Relaxed structures from a DFT study of an adlayer of CH2CHCH2 on Ir(100)

They can include metastable forms and reference structures, such as a clean host or a free molecule. Learned potentials proposed many of the starting structures, and made any amorphous part.

A slab (C3H5Ir80), relaxed in rev-vdW-DF2 with the first 48 atoms held:
88
Lattice="10.9144 0 0 0 10.9144 0 0 0 27.5" pbc="T T F"
Ir 0 0 6
Ir 2.729 0 6
Ir 5.457 0 6
Ir 8.186 0 6
Ir 0 2.729 6
Ir 2.729 2.729 6
Ir 5.457 2.729 6
Ir 8.186 2.729 6
Ir 0 5.457 6
Ir 2.729 5.457 6
Ir 5.457 5.457 6
Ir 8.186 5.457 6
Ir 0 8.186 6
Ir 2.729 8.186 6
Ir 5.457 8.186 6
Ir 8.186 8.186 6
Ir 1.364 1.364 7.929
Ir 4.093 1.364 7.929
Ir 6.822 1.364 7.929
Ir 9.55 1.364 7.929
Ir 1.364 4.093 7.929
Ir 4.093 4.093 7.929
Ir 6.822 4.093 7.929
Ir 9.55 4.093 7.929
Ir 1.364 6.822 7.929
Ir 4.093 6.822 7.929
Ir 6.822 6.822 7.929
Ir 9.55 6.822 7.929
Ir 1.364 9.55 7.929
Ir 4.093 9.55 7.929
Ir 6.822 9.55 7.929
Ir 9.55 9.55 7.929
Ir 0 0 9.859
Ir 2.729 0 9.859
Ir 5.457 0 9.859
Ir 8.186 0 9.859
Ir 0 2.729 9.859
Ir 2.729 2.729 9.859
Ir 5.457 2.729 9.859
Ir 8.186 2.729 9.859
Ir 0 5.457 9.859
Ir 2.729 5.457 9.859
Ir 5.457 5.457 9.859
Ir 8.186 5.457 9.859
Ir 0 8.186 9.859
Ir 2.729 8.186 9.859
Ir 5.457 8.186 9.859
Ir 8.186 8.186 9.859
Ir 1.364 1.364 11.828
Ir 4.088 1.366 11.833
Ir 6.819 1.361 11.816
Ir 9.55 1.365 11.83
Ir 1.369 4.098 11.818
Ir 4.09 4.083 11.829
Ir 6.819 4.092 11.815
Ir 9.55 4.092 11.829
Ir 1.354 6.819 11.829
Ir 4.095 6.824 11.809
Ir 6.826 6.825 11.814
Ir 9.552 6.817 11.833
Ir 1.363 9.548 11.815
Ir 6.821 9.55 11.816
Ir 9.547 9.547 11.816
Ir 4.097 9.555 11.814
Ir 8.185 -0.001 13.64
Ir 5.467 2.727 13.646
Ir 8.169 2.727 13.641
Ir 2.755 5.483 13.621
Ir 5.462 5.461 13.635
Ir 8.169 5.458 13.639
Ir 2.732 8.19 13.635
Ir 5.456 8.184 13.637
Ir 8.184 8.187 13.64
Ir 10.913 8.196 13.646
Ir 2.729 10.898 13.639
Ir 5.459 10.913 13.64
Ir 10.913 10.897 13.641
Ir 0.014 2.742 13.672
Ir 2.712 2.739 13.701
Ir 0.011 5.44 13.701
C 2.038 2.961 15.732
C 0.597 3.326 15.693
C 0.233 4.767 15.732
H 2.224 1.983 16.195
H 2.69 3.737 16.163
H 10.169 4.953 16.195
H 1.009 5.418 16.163
H 10.843 2.657 16.256

A slab (C3H5Ir80), relaxed in rev-vdW-DF2 with the first 48 atoms held:
88
Lattice="10.9144 0 0 0 10.9144 0 0 0 27.5" pbc="T T F"
Ir 0 0 6
Ir 2.729 0 6
Ir 5.457 0 6
Ir 8.186 0 6
Ir 0 2.729 6
Ir 2.729 2.729 6
Ir 5.457 2.729 6
Ir 8.186 2.729 6
Ir 0 5.457 6
Ir 2.729 5.457 6
Ir 5.457 5.457 6
Ir 8.186 5.457 6
Ir 0 8.186 6
Ir 2.729 8.186 6
Ir 5.457 8.186 6
Ir 8.186 8.186 6
Ir 1.364 1.364 7.929
Ir 4.093 1.364 7.929
Ir 6.822 1.364 7.929
Ir 9.55 1.364 7.929
Ir 1.364 4.093 7.929
Ir 4.093 4.093 7.929
Ir 6.822 4.093 7.929
Ir 9.55 4.093 7.929
Ir 1.364 6.822 7.929
Ir 4.093 6.822 7.929
Ir 6.822 6.822 7.929
Ir 9.55 6.822 7.929
Ir 1.364 9.55 7.929
Ir 4.093 9.55 7.929
Ir 6.822 9.55 7.929
Ir 9.55 9.55 7.929
Ir 0 0 9.859
Ir 2.729 0 9.859
Ir 5.457 0 9.859
Ir 8.186 0 9.859
Ir 0 2.729 9.859
Ir 2.729 2.729 9.859
Ir 5.457 2.729 9.859
Ir 8.186 2.729 9.859
Ir 0 5.457 9.859
Ir 2.729 5.457 9.859
Ir 5.457 5.457 9.859
Ir 8.186 5.457 9.859
Ir 0 8.186 9.859
Ir 2.729 8.186 9.859
Ir 5.457 8.186 9.859
Ir 8.186 8.186 9.859
Ir 1.37 1.365 11.809
Ir 4.093 1.368 11.812
Ir 6.816 1.365 11.809
Ir 9.55 1.364 11.809
Ir 1.371 4.093 11.809
Ir 4.093 4.092 11.814
Ir 6.815 4.093 11.809
Ir 9.55 4.096 11.808
Ir 1.357 6.826 11.831
Ir 4.093 6.822 11.816
Ir 6.829 6.826 11.831
Ir 1.352 9.541 11.835
Ir 6.834 9.541 11.835
Ir 9.55 9.541 11.848
Ir 4.093 9.553 11.813
Ir 9.55 6.832 11.859
Ir 0.005 0.033 13.631
Ir 2.734 0.006 13.638
Ir 5.452 0.006 13.638
Ir 8.181 0.033 13.631
Ir 0 2.731 13.632
Ir 2.73 2.729 13.637
Ir 5.456 2.729 13.637
Ir 8.185 2.73 13.632
Ir 0.011 5.422 13.633
Ir 8.175 5.422 13.633
Ir 2.732 5.454 13.639
Ir 5.454 5.454 13.639
Ir 2.748 8.186 13.636
Ir 5.438 8.186 13.636
Ir 0.037 8.199 13.736
Ir 8.149 8.199 13.735
C 9.553 7.751 15.829
H 9.553 6.661 15.927
C 8.269 8.399 15.867
C 10.835 8.402 15.868
H 8.257 9.455 16.161
H 10.845 9.457 16.161
H 0.74 7.816 16.295
H 7.451 7.812 16.295

A slab (C3H5Ir80), relaxed in rev-vdW-DF2 with the first 48 atoms held:
88
Lattice="10.9144 0 0 0 10.9144 0 0 0 27.5" pbc="T T F"
Ir 0 0 6
Ir 2.729 0 6
Ir 5.457 0 6
Ir 8.186 0 6
Ir 0 2.729 6
Ir 2.729 2.729 6
Ir 5.457 2.729 6
Ir 8.186 2.729 6
Ir 0 5.457 6
Ir 2.729 5.457 6
Ir 5.457 5.457 6
Ir 8.186 5.457 6
Ir 0 8.186 6
Ir 2.729 8.186 6
Ir 5.457 8.186 6
Ir 8.186 8.186 6
Ir 1.364 1.364 7.929
Ir 4.093 1.364 7.929
Ir 6.822 1.364 7.929
Ir 9.55 1.364 7.929
Ir 1.364 4.093 7.929
Ir 4.093 4.093 7.929
Ir 6.822 4.093 7.929
Ir 9.55 4.093 7.929
Ir 1.364 6.822 7.929
Ir 4.093 6.822 7.929
Ir 6.822 6.822 7.929
Ir 9.55 6.822 7.929
Ir 1.364 9.55 7.929
Ir 4.093 9.55 7.929
Ir 6.822 9.55 7.929
Ir 9.55 9.55 7.929
Ir 0 0 9.859
Ir 2.729 0 9.859
Ir 5.457 0 9.859
Ir 8.186 0 9.859
Ir 0 2.729 9.859
Ir 2.729 2.729 9.859
Ir 5.457 2.729 9.859
Ir 8.186 2.729 9.859
Ir 0 5.457 9.859
Ir 2.729 5.457 9.859
Ir 5.457 5.457 9.859
Ir 8.186 5.457 9.859
Ir 0 8.186 9.859
Ir 2.729 8.186 9.859
Ir 5.457 8.186 9.859
Ir 8.186 8.186 9.859
Ir 1.358 1.364 11.809
Ir 4.093 1.361 11.808
Ir 6.828 1.365 11.809
Ir 9.55 1.365 11.814
Ir 1.359 4.092 11.809
Ir 4.093 4.093 11.809
Ir 6.827 4.092 11.809
Ir 9.55 4.089 11.811
Ir 1.376 6.83 11.835
Ir 4.092 6.83 11.848
Ir 6.809 6.831 11.835
Ir 9.55 6.818 11.813
Ir 1.372 9.545 11.831
Ir 6.815 9.546 11.83
Ir 9.55 9.55 11.816
Ir 4.093 9.539 11.859
Ir 2.718 0.035 13.633
Ir 5.468 0.035 13.633
Ir 8.189 0.003 13.639
Ir 10.911 0.003 13.639
Ir 2.728 2.726 13.632
Ir 5.458 2.727 13.632
Ir 8.187 2.729 13.637
Ir 10.913 2.728 13.637
Ir 2.724 5.423 13.631
Ir 5.462 5.424 13.631
Ir 8.191 5.451 13.638
Ir 10.909 5.45 13.638
Ir 8.204 8.185 13.637
Ir 10.893 8.185 13.636
Ir 2.69 8.172 13.739
Ir 5.492 8.173 13.732
C 4.057 8.618 15.83
C 2.785 7.951 15.873
C 5.351 7.986 15.863
H 4.044 9.709 15.929
H 2.789 6.893 16.159
H 5.375 6.932 16.161
H 1.956 8.524 16.298
H 6.159 8.584 16.294

A slab (C3H5Ir80), relaxed in rev-vdW-DF2 with the first 48 atoms held:
88
Lattice="10.9144 0 0 0 10.9144 0 0 0 27.5" pbc="T T F"
Ir 0 0 6
Ir 2.729 0 6
Ir 5.457 0 6
Ir 8.186 0 6
Ir 0 2.729 6
Ir 2.729 2.729 6
Ir 5.457 2.729 6
Ir 8.186 2.729 6
Ir 0 5.457 6
Ir 2.729 5.457 6
Ir 5.457 5.457 6
Ir 8.186 5.457 6
Ir 0 8.186 6
Ir 2.729 8.186 6
Ir 5.457 8.186 6
Ir 8.186 8.186 6
Ir 1.364 1.364 7.929
Ir 4.093 1.364 7.929
Ir 6.822 1.364 7.929
Ir 9.55 1.364 7.929
Ir 1.364 4.093 7.929
Ir 4.093 4.093 7.929
Ir 6.822 4.093 7.929
Ir 9.55 4.093 7.929
Ir 1.364 6.822 7.929
Ir 4.093 6.822 7.929
Ir 6.822 6.822 7.929
Ir 9.55 6.822 7.929
Ir 1.364 9.55 7.929
Ir 4.093 9.55 7.929
Ir 6.822 9.55 7.929
Ir 9.55 9.55 7.929
Ir 0 0 9.859
Ir 2.729 0 9.859
Ir 5.457 0 9.859
Ir 8.186 0 9.859
Ir 0 2.729 9.859
Ir 2.729 2.729 9.859
Ir 5.457 2.729 9.859
Ir 8.186 2.729 9.859
Ir 0 5.457 9.859
Ir 2.729 5.457 9.859
Ir 5.457 5.457 9.859
Ir 8.186 5.457 9.859
Ir 0 8.186 9.859
Ir 2.729 8.186 9.859
Ir 5.457 8.186 9.859
Ir 8.186 8.186 9.859
Ir 1.364 1.368 11.807
Ir 4.105 1.355 11.829
Ir 6.821 1.35 11.84
Ir 9.537 1.354 11.83
Ir 1.364 4.088 11.817
Ir 4.091 4.09 11.812
Ir 6.822 4.09 11.813
Ir 9.552 4.09 11.813
Ir 1.364 6.808 11.802
Ir 4.104 6.831 11.822
Ir 6.822 6.834 11.83
Ir 9.54 6.831 11.821
Ir 1.364 9.547 11.803
Ir 6.822 9.545 11.837
Ir 4.09 9.552 11.817
Ir 9.554 9.551 11.818
Ir 0.003 2.728 13.638
Ir 2.726 2.728 13.638
Ir 5.454 2.745 13.641
Ir 8.188 2.745 13.641
Ir 5.454 5.438 13.638
Ir 8.19 5.438 13.638
Ir 0.003 5.453 13.637
Ir 2.726 5.453 13.636
Ir 0.025 8.179 13.626
Ir 2.704 8.18 13.627
Ir 0.026 10.913 13.629
Ir 2.704 10.913 13.628
Ir 5.42 0.036 13.711
Ir 8.224 0.036 13.715
Ir 5.412 8.122 13.701
Ir 8.232 8.119 13.703
H 5.62 8.611 15.543
H 8.03 8.592 15.541
C 5.557 9.776 15.479
C 8.108 9.758 15.476
C 6.838 10.416 15.704
H 8.955 10.041 16.108
H 4.718 10.069 16.119
H 6.845 0.405 16.319

A slab (C3H5Ir80), relaxed in rev-vdW-DF2 with the first 48 atoms held:
88
Lattice="10.9144 0 0 0 10.9144 0 0 0 27.5" pbc="T T F"
Ir 0 0 6
Ir 2.729 0 6
Ir 5.457 0 6
Ir 8.186 0 6
Ir 0 2.729 6
Ir 2.729 2.729 6
Ir 5.457 2.729 6
Ir 8.186 2.729 6
Ir 0 5.457 6
Ir 2.729 5.457 6
Ir 5.457 5.457 6
Ir 8.186 5.457 6
Ir 0 8.186 6
Ir 2.729 8.186 6
Ir 5.457 8.186 6
Ir 8.186 8.186 6
Ir 1.364 1.364 7.929
Ir 4.093 1.364 7.929
Ir 6.822 1.364 7.929
Ir 9.55 1.364 7.929
Ir 1.364 4.093 7.929
Ir 4.093 4.093 7.929
Ir 6.822 4.093 7.929
Ir 9.55 4.093 7.929
Ir 1.364 6.822 7.929
Ir 4.093 6.822 7.929
Ir 6.822 6.822 7.929
Ir 9.55 6.822 7.929
Ir 1.364 9.55 7.929
Ir 4.093 9.55 7.929
Ir 6.822 9.55 7.929
Ir 9.55 9.55 7.929
Ir 0 0 9.859
Ir 2.729 0 9.859
Ir 5.457 0 9.859
Ir 8.186 0 9.859
Ir 0 2.729 9.859
Ir 2.729 2.729 9.859
Ir 5.457 2.729 9.859
Ir 8.186 2.729 9.859
Ir 0 5.457 9.859
Ir 2.729 5.457 9.859
Ir 5.457 5.457 9.859
Ir 8.186 5.457 9.859
Ir 0 8.186 9.859
Ir 2.729 8.186 9.859
Ir 5.457 8.186 9.859
Ir 8.186 8.186 9.859
Ir 1.366 1.367 11.817
Ir 4.096 1.366 11.81
Ir 6.838 1.352 11.832
Ir 9.55 1.351 11.833
Ir 1.364 4.095 11.815
Ir 4.091 4.093 11.813
Ir 6.819 4.088 11.812
Ir 9.551 4.088 11.816
Ir 1.354 6.833 11.826
Ir 4.089 6.815 11.808
Ir 6.827 6.827 11.816
Ir 9.555 6.828 11.823
Ir 4.093 9.55 11.809
Ir 9.54 9.546 11.838
Ir 1.361 9.559 11.82
Ir 6.82 9.552 11.825
Ir 2.738 0.003 13.634
Ir 5.435 0 13.632
Ir 0.004 2.724 13.639
Ir 2.731 2.729 13.638
Ir 5.451 2.731 13.636
Ir 8.185 2.753 13.634
Ir 0.002 5.438 13.64
Ir 8.183 5.449 13.634
Ir 2.732 5.453 13.638
Ir 5.455 5.455 13.638
Ir 2.75 8.185 13.632
Ir 5.442 8.182 13.633
Ir 0.015 0.007 13.694
Ir 0.043 8.136 13.7
Ir 8.142 8.132 13.66
Ir 8.155 0.045 13.766
C 10.415 9.738 15.389
H 10.775 8.617 15.515
C 8.935 9.786 15.539
H 8.421 8.828 15.789
C 8.242 0.076 15.899
H 8.834 0.929 16.242
H 0.085 10.203 16.203
H 7.254 10.9 16.356

A slab (C6H10Ir80), relaxed in rev-vdW-DF2 with the first 48 atoms held:
96
Lattice="10.9144 0 0 0 10.9144 0 0 0 27.5" pbc="T T F"
Ir 0 0 6
Ir 2.729 0 6
Ir 5.457 0 6
Ir 8.186 0 6
Ir 0 2.729 6
Ir 2.729 2.729 6
Ir 5.457 2.729 6
Ir 8.186 2.729 6
Ir 0 5.457 6
Ir 2.729 5.457 6
Ir 5.457 5.457 6
Ir 8.186 5.457 6
Ir 0 8.186 6
Ir 2.729 8.186 6
Ir 5.457 8.186 6
Ir 8.186 8.186 6
Ir 1.364 1.364 7.929
Ir 4.093 1.364 7.929
Ir 6.822 1.364 7.929
Ir 9.55 1.364 7.929
Ir 1.364 4.093 7.929
Ir 4.093 4.093 7.929
Ir 6.822 4.093 7.929
Ir 9.55 4.093 7.929
Ir 1.364 6.822 7.929
Ir 4.093 6.822 7.929
Ir 6.822 6.822 7.929
Ir 9.55 6.822 7.929
Ir 1.364 9.55 7.929
Ir 4.093 9.55 7.929
Ir 6.822 9.55 7.929
Ir 9.55 9.55 7.929
Ir 0 0 9.859
Ir 2.729 0 9.859
Ir 5.457 0 9.859
Ir 8.186 0 9.859
Ir 0 2.729 9.859
Ir 2.729 2.729 9.859
Ir 5.457 2.729 9.859
Ir 8.186 2.729 9.859
Ir 0 5.457 9.859
Ir 2.729 5.457 9.859
Ir 5.457 5.457 9.859
Ir 8.186 5.457 9.859
Ir 0 8.186 9.859
Ir 2.729 8.186 9.859
Ir 5.457 8.186 9.859
Ir 8.186 8.186 9.859
Ir 1.36 1.366 11.81
Ir 4.088 1.366 11.826
Ir 6.825 1.362 11.812
Ir 9.551 1.371 11.823
Ir 1.365 4.092 11.809
Ir 4.098 4.097 11.847
Ir 6.812 4.095 11.836
Ir 9.55 4.087 11.819
Ir 1.36 6.823 11.81
Ir 4.088 6.823 11.825
Ir 6.825 6.819 11.812
Ir 9.551 6.828 11.823
Ir 1.365 9.549 11.809
Ir 9.55 9.544 11.819
Ir 4.098 9.554 11.847
Ir 6.812 9.552 11.836
Ir 2.708 0.001 13.639
Ir 0.008 2.731 13.644
Ir 2.708 2.728 13.642
Ir 8.213 5.447 13.618
Ir 0.005 5.455 13.635
Ir 2.708 5.458 13.639
Ir 0.008 8.188 13.644
Ir 2.708 8.185 13.642
Ir 0.005 10.912 13.635
Ir 8.213 10.904 13.618
Ir 5.468 0.034 13.699
Ir 5.468 2.703 13.674
Ir 8.172 2.714 13.699
Ir 5.468 5.492 13.699
Ir 5.468 8.16 13.674
Ir 8.172 8.171 13.7
C 5.683 0.691 15.734
C 6.052 2.135 15.695
C 7.498 2.493 15.728
C 5.682 6.148 15.734
C 6.051 7.592 15.695
C 7.497 7.951 15.728
H 6.456 0.047 16.182
H 4.701 0.513 16.193
H 8.144 1.717 16.169
H 7.69 3.47 16.193
H 6.457 5.504 16.182
H 4.701 5.968 16.193
H 8.143 7.176 16.169
H 7.689 8.928 16.192
H 5.389 2.801 16.269
H 5.388 8.257 16.27

A slab (C6H10Ir80), relaxed in rev-vdW-DF2 with the first 48 atoms held:
96
Lattice="10.9144 0 0 0 10.9144 0 0 0 27.5" pbc="T T F"
Ir 0 0 6
Ir 2.729 0 6
Ir 5.457 0 6
Ir 8.186 0 6
Ir 0 2.729 6
Ir 2.729 2.729 6
Ir 5.457 2.729 6
Ir 8.186 2.729 6
Ir 0 5.457 6
Ir 2.729 5.457 6
Ir 5.457 5.457 6
Ir 8.186 5.457 6
Ir 0 8.186 6
Ir 2.729 8.186 6
Ir 5.457 8.186 6
Ir 8.186 8.186 6
Ir 1.364 1.364 7.929
Ir 4.093 1.364 7.929
Ir 6.822 1.364 7.929
Ir 9.55 1.364 7.929
Ir 1.364 4.093 7.929
Ir 4.093 4.093 7.929
Ir 6.822 4.093 7.929
Ir 9.55 4.093 7.929
Ir 1.364 6.822 7.929
Ir 4.093 6.822 7.929
Ir 6.822 6.822 7.929
Ir 9.55 6.822 7.929
Ir 1.364 9.55 7.929
Ir 4.093 9.55 7.929
Ir 6.822 9.55 7.929
Ir 9.55 9.55 7.929
Ir 0 0 9.859
Ir 2.729 0 9.859
Ir 5.457 0 9.859
Ir 8.186 0 9.859
Ir 0 2.729 9.859
Ir 2.729 2.729 9.859
Ir 5.457 2.729 9.859
Ir 8.186 2.729 9.859
Ir 0 5.457 9.859
Ir 2.729 5.457 9.859
Ir 5.457 5.457 9.859
Ir 8.186 5.457 9.859
Ir 0 8.186 9.859
Ir 2.729 8.186 9.859
Ir 5.457 8.186 9.859
Ir 8.186 8.186 9.859
Ir 1.372 1.361 11.808
Ir 4.095 1.375 11.825
Ir 6.814 1.361 11.813
Ir 9.55 1.367 11.823
Ir 1.372 4.094 11.804
Ir 4.102 4.086 11.826
Ir 6.824 4.097 11.84
Ir 9.538 4.094 11.841
Ir 1.363 6.832 11.825
Ir 4.086 6.818 11.808
Ir 6.822 6.824 11.823
Ir 9.558 6.819 11.813
Ir 1.355 9.543 11.825
Ir 4.085 9.551 11.804
Ir 6.834 9.551 11.841
Ir 9.548 9.555 11.84
Ir 0.019 0.017 13.636
Ir 0.023 2.725 13.635
Ir 2.717 2.731 13.644
Ir 0.028 5.433 13.62
Ir 2.732 5.455 13.635
Ir 5.438 5.474 13.636
Ir 2.74 8.188 13.644
Ir 5.435 8.182 13.635
Ir 2.725 10.912 13.635
Ir 5.429 10.89 13.62
Ir 8.176 0.033 13.699
Ir 5.473 2.716 13.702
Ir 8.171 2.703 13.674
Ir 8.196 5.491 13.699
Ir 8.201 8.161 13.674
Ir 10.898 8.174 13.702
C 7.954 0.687 15.734
C 7.589 2.132 15.695
C 6.145 2.495 15.732
C 8.417 6.144 15.734
C 8.782 7.589 15.695
C 10.227 7.952 15.732
H 7.177 0.04 16.172
H 8.933 0.507 16.2
H 5.496 1.721 16.172
H 5.959 3.474 16.195
H 9.194 5.497 16.172
H 7.438 5.965 16.2
H 10.876 7.177 16.172
H 10.413 8.93 16.196
H 8.255 2.796 16.268
H 8.117 8.253 16.268

A slab (C6H10Ir80), relaxed in rev-vdW-DF2 with the first 48 atoms held:
96
Lattice="10.9144 0 0 0 10.9144 0 0 0 27.5" pbc="T T F"
Ir 0 0 6
Ir 2.729 0 6
Ir 5.457 0 6
Ir 8.186 0 6
Ir 0 2.729 6
Ir 2.729 2.729 6
Ir 5.457 2.729 6
Ir 8.186 2.729 6
Ir 0 5.457 6
Ir 2.729 5.457 6
Ir 5.457 5.457 6
Ir 8.186 5.457 6
Ir 0 8.186 6
Ir 2.729 8.186 6
Ir 5.457 8.186 6
Ir 8.186 8.186 6
Ir 1.364 1.364 7.929
Ir 4.093 1.364 7.929
Ir 6.822 1.364 7.929
Ir 9.55 1.364 7.929
Ir 1.364 4.093 7.929
Ir 4.093 4.093 7.929
Ir 6.822 4.093 7.929
Ir 9.55 4.093 7.929
Ir 1.364 6.822 7.929
Ir 4.093 6.822 7.929
Ir 6.822 6.822 7.929
Ir 9.55 6.822 7.929
Ir 1.364 9.55 7.929
Ir 4.093 9.55 7.929
Ir 6.822 9.55 7.929
Ir 9.55 9.55 7.929
Ir 0 0 9.859
Ir 2.729 0 9.859
Ir 5.457 0 9.859
Ir 8.186 0 9.859
Ir 0 2.729 9.859
Ir 2.729 2.729 9.859
Ir 5.457 2.729 9.859
Ir 8.186 2.729 9.859
Ir 0 5.457 9.859
Ir 2.729 5.457 9.859
Ir 5.457 5.457 9.859
Ir 8.186 5.457 9.859
Ir 0 8.186 9.859
Ir 2.729 8.186 9.859
Ir 5.457 8.186 9.859
Ir 8.186 8.186 9.859
Ir 1.372 1.371 11.814
Ir 4.091 1.354 11.825
Ir 6.814 1.359 11.809
Ir 9.55 1.366 11.823
Ir 1.352 4.095 11.844
Ir 4.093 4.091 11.803
Ir 6.822 4.095 11.803
Ir 9.562 4.091 11.844
Ir 1.364 6.82 11.823
Ir 4.1 6.827 11.809
Ir 6.823 6.832 11.825
Ir 9.542 6.815 11.815
Ir 1.363 9.549 11.839
Ir 6.822 9.545 11.828
Ir 4.092 9.555 11.828
Ir 9.552 9.551 11.839
Ir 5.466 0 13.648
Ir 8.166 0.016 13.639
Ir 5.463 2.733 13.634
Ir 8.164 2.724 13.634
Ir 2.757 2.752 13.621
Ir 8.158 5.434 13.621
Ir 2.751 5.461 13.634
Ir 5.451 5.453 13.634
Ir 2.748 8.17 13.639
Ir 5.449 8.186 13.648
Ir 0.012 0.03 13.671
Ir 2.713 0.01 13.705
Ir 0.012 2.7 13.702
Ir 10.902 5.486 13.702
Ir 8.201 8.176 13.705
Ir 10.903 8.156 13.671
C 2.027 0.221 15.733
C 0.584 0.593 15.695
C 0.23 2.04 15.736
C 10.684 6.146 15.736
C 10.331 7.593 15.695
C 8.887 7.965 15.733
H 2.677 0.991 16.176
H 10.168 2.233 16.2
H 1.014 2.68 16.17
H 9.9 5.506 16.17
H 0.746 5.953 16.2
H 8.237 7.196 16.176
H 8.706 8.948 16.189
H 2.209 10.153 16.189
H 0.087 8.25 16.272
H 10.827 10.85 16.272

A slab (C6H10Ir80), relaxed in rev-vdW-DF2 with the first 48 atoms held:
96
Lattice="10.9144 0 0 0 10.9144 0 0 0 27.5" pbc="T T F"
Ir 0 0 6
Ir 2.729 0 6
Ir 5.457 0 6
Ir 8.186 0 6
Ir 0 2.729 6
Ir 2.729 2.729 6
Ir 5.457 2.729 6
Ir 8.186 2.729 6
Ir 0 5.457 6
Ir 2.729 5.457 6
Ir 5.457 5.457 6
Ir 8.186 5.457 6
Ir 0 8.186 6
Ir 2.729 8.186 6
Ir 5.457 8.186 6
Ir 8.186 8.186 6
Ir 1.364 1.364 7.929
Ir 4.093 1.364 7.929
Ir 6.822 1.364 7.929
Ir 9.55 1.364 7.929
Ir 1.364 4.093 7.929
Ir 4.093 4.093 7.929
Ir 6.822 4.093 7.929
Ir 9.55 4.093 7.929
Ir 1.364 6.822 7.929
Ir 4.093 6.822 7.929
Ir 6.822 6.822 7.929
Ir 9.55 6.822 7.929
Ir 1.364 9.55 7.929
Ir 4.093 9.55 7.929
Ir 6.822 9.55 7.929
Ir 9.55 9.55 7.929
Ir 0 0 9.859
Ir 2.729 0 9.859
Ir 5.457 0 9.859
Ir 8.186 0 9.859
Ir 0 2.729 9.859
Ir 2.729 2.729 9.859
Ir 5.457 2.729 9.859
Ir 8.186 2.729 9.859
Ir 0 5.457 9.859
Ir 2.729 5.457 9.859
Ir 5.457 5.457 9.859
Ir 8.186 5.457 9.859
Ir 0 8.186 9.859
Ir 2.729 8.186 9.859
Ir 5.457 8.186 9.859
Ir 8.186 8.186 9.859
Ir 1.368 1.361 11.817
Ir 4.101 1.363 11.809
Ir 6.828 1.368 11.847
Ir 9.539 1.367 11.835
Ir 1.365 4.103 11.825
Ir 4.091 4.095 11.811
Ir 6.818 4.091 11.824
Ir 9.556 4.09 11.813
Ir 1.357 6.825 11.847
Ir 4.085 6.82 11.809
Ir 6.818 6.818 11.817
Ir 9.562 6.824 11.835
Ir 1.368 9.549 11.824
Ir 9.544 9.547 11.813
Ir 4.094 9.552 11.811
Ir 6.82 9.56 11.825
Ir 2.744 0.003 13.639
Ir 5.446 -0.001 13.646
Ir 0.027 2.718 13.621
Ir 2.734 2.724 13.635
Ir 5.438 2.731 13.639
Ir 2.74 5.456 13.646
Ir 5.442 5.46 13.639
Ir 2.748 8.189 13.639
Ir 5.452 8.182 13.635
Ir 8.159 8.175 13.621
Ir 8.194 2.763 13.696
Ir 8.2 5.442 13.67
Ir 10.902 5.435 13.704
Ir 10.906 8.22 13.695
Ir 8.198 10.892 13.704
Ir 10.901 10.899 13.67
C 8.398 3.431 15.726
C 8.789 4.867 15.689
C 10.245 5.183 15.731
C 10.703 8.888 15.726
C 10.311 10.324 15.689
C 8.856 10.639 15.731
H 10.867 4.375 16.148
H 8.233 9.832 16.148
H 8.63 0.679 16.223
H 9.165 2.781 16.177
H 7.412 3.262 16.181
H 10.47 6.136 16.223
H 9.935 8.238 16.177
H 0.774 8.719 16.181
H 0.041 0.089 16.268
H 8.144 5.547 16.268

A slab (C9H15Ir80), relaxed in rev-vdW-DF2 with the first 48 atoms held:
104
Lattice="10.9144 0 0 0 10.9144 0 0 0 27.5" pbc="T T F"
Ir 0 0 6
Ir 2.729 0 6
Ir 5.457 0 6
Ir 8.186 0 6
Ir 0 2.729 6
Ir 2.729 2.729 6
Ir 5.457 2.729 6
Ir 8.186 2.729 6
Ir 0 5.457 6
Ir 2.729 5.457 6
Ir 5.457 5.457 6
Ir 8.186 5.457 6
Ir 0 8.186 6
Ir 2.729 8.186 6
Ir 5.457 8.186 6
Ir 8.186 8.186 6
Ir 1.364 1.364 7.929
Ir 4.093 1.364 7.929
Ir 6.822 1.364 7.929
Ir 9.55 1.364 7.929
Ir 1.364 4.093 7.929
Ir 4.093 4.093 7.929
Ir 6.822 4.093 7.929
Ir 9.55 4.093 7.929
Ir 1.364 6.822 7.929
Ir 4.093 6.822 7.929
Ir 6.822 6.822 7.929
Ir 9.55 6.822 7.929
Ir 1.364 9.55 7.929
Ir 4.093 9.55 7.929
Ir 6.822 9.55 7.929
Ir 9.55 9.55 7.929
Ir 0 0 9.859
Ir 2.729 0 9.859
Ir 5.457 0 9.859
Ir 8.186 0 9.859
Ir 0 2.729 9.859
Ir 2.729 2.729 9.859
Ir 5.457 2.729 9.859
Ir 8.186 2.729 9.859
Ir 0 5.457 9.859
Ir 2.729 5.457 9.859
Ir 5.457 5.457 9.859
Ir 8.186 5.457 9.859
Ir 0 8.186 9.859
Ir 2.729 8.186 9.859
Ir 5.457 8.186 9.859
Ir 8.186 8.186 9.859
Ir 1.355 1.373 11.832
Ir 4.088 1.367 11.802
Ir 6.825 1.371 11.818
Ir 9.56 1.357 11.821
Ir 1.372 4.083 11.821
Ir 4.099 4.1 11.835
Ir 6.809 4.094 11.836
Ir 9.553 4.09 11.8
Ir 1.357 6.819 11.818
Ir 4.089 6.825 11.835
Ir 6.828 6.815 11.809
Ir 9.549 6.834 11.836
Ir 4.103 9.54 11.848
Ir 9.543 9.544 11.835
Ir 1.361 9.555 11.802
Ir 6.818 9.554 11.834
Ir 2.727 0.002 13.595
Ir 8.187 0.019 13.633
Ir 8.206 2.727 13.636
Ir 0.002 5.437 13.636
Ir 8.213 5.43 13.62
Ir 2.71 5.456 13.633
Ir 5.449 0.036 13.696
Ir 2.747 2.72 13.702
Ir 5.445 2.705 13.672
Ir 10.901 2.742 13.651
Ir 5.469 5.49 13.7
Ir 0.024 8.198 13.672
Ir 2.692 8.194 13.696
Ir 5.484 8.159 13.673
Ir 8.153 8.175 13.7
Ir 0.009 10.896 13.702
C 5.229 0.687 15.73
C 4.871 2.135 15.69
C 3.427 2.506 15.73
C 5.685 6.148 15.735
C 6.048 7.595 15.696
C 7.495 7.958 15.735
C 2.042 8.414 15.73
C 0.593 8.772 15.69
C 0.223 10.217 15.73
H 4.449 0.048 16.175
H 6.206 0.504 16.199
H 2.78 1.739 16.186
H 3.25 3.489 16.189
H 6.461 5.505 16.18
H 4.705 5.968 16.201
H 8.138 7.182 16.18
H 2.224 7.437 16.199
H 7.675 8.937 16.201
H 2.681 9.194 16.176
H 10.155 10.393 16.189
H 0.99 10.863 16.186
H 5.54 2.794 16.267
H 10.849 8.104 16.267
H 5.385 8.259 16.274
